DFT results

* CaCoGeH (space group P4/nmm): r2SCAN lowest principal value of ρ_e-ph at 300 K from the r2SCAN functional 25.82 uOhm cm